Calculated properties

At the r2SCAN level, Ta3W2Ru (P4/mmm) shows a free-carrier plasma frequency of 5.04 eV, a r.m.s. Fermi speed of 5.90 ×10⁵ m/s, a ρλ of 12.6 ×10⁻¹⁶ Ω m², an ωp,min of 4.49 eV, a max. plasma freq. of 5.30 eV and a ρ0λ along the best axis of 11.6 ×10⁻¹⁶ Ω m².
At the r2SCAN level, SrCaSn4 (F-43m) shows a free-carrier plasma frequency of 3.12 eV, a r.m.s. Fermi speed of 7.28 ×10⁵ m/s and a ρλ of 41.0 ×10⁻¹⁶ Ω m².
At the r2SCAN level, LaRh3Sn2 (Imma) shows a free-carrier plasma frequency of 1.98 eV, a r.m.s. Fermi speed of 4.20 ×10⁵ m/s, a ρλ of 58.3 ×10⁻¹⁶ Ω m², an ωp,min of 1.46 eV, a max. plasma freq. of 2.55 eV and a ρ0λ along the best axis of 44.3 ×10⁻¹⁶ Ω m².
According to r2SCAN, Ca3Ni8Sn (R3m, No. 160) has a free-carrier plasma frequency of 2.48 eV, a r.m.s. Fermi speed of 2.20 ×10⁵ m/s, a ρλ of 18.8 ×10⁻¹⁶ Ω m², an ωp,min of 2.09 eV, a max. plasma freq. of 2.65 eV and a ρ0λ along the best axis of 16.7 ×10⁻¹⁶ Ω m².
According to r2SCAN, Ca2Cu3AuGa4 (P-4m2, No. 115) has a free-carrier plasma frequency of 5.90 eV, a r.m.s. Fermi speed of 7.79 ×10⁵ m/s, a ρλ of 11.4 ×10⁻¹⁶ Ω m², an ωp,min of 4.41 eV, a max. plasma freq. of 6.51 eV and a ρ0λ along the best axis of 9.17 ×10⁻¹⁶ Ω m².
At the r2SCAN level, MgZrRh2 (P4/mmm, No. 123) shows a free-carrier plasma frequency of 3.31 eV, a r.m.s. Fermi speed of 6.72 ×10⁵ m/s, a ρλ of 31.3 ×10⁻¹⁶ Ω m², an ωp,min of 3.15 eV, a max. plasma freq. of 3.39 eV and a ρ0λ along the best axis of 31.0 ×10⁻¹⁶ Ω m².
At the r²SCAN+rVV10 level, SrCuTe2Se4 (I-42m, No. 121) shows a free-carrier plasma frequency of 3.63 eV, a r.m.s. Fermi speed of 5.47 ×10⁵ m/s, a ρλ of 22.0 ×10⁻¹⁶ Ω m², an ωp,min of 2.26 eV, a max. plasma freq. of 4.15 eV and a ρ0λ along the best axis of 17.2 ×10⁻¹⁶ Ω m².
At the r2SCAN level, Sr3Ag2 (R-3, No. 148) shows a free-carrier plasma frequency of 2.48 eV, a r.m.s. Fermi speed of 3.67 ×10⁵ m/s, a ρλ of 31.3 ×10⁻¹⁶ Ω m², an ωp,min of 2.28 eV, a max. plasma freq. of 2.84 eV and a ρ0λ along the best axis of 25.6 ×10⁻¹⁶ Ω m².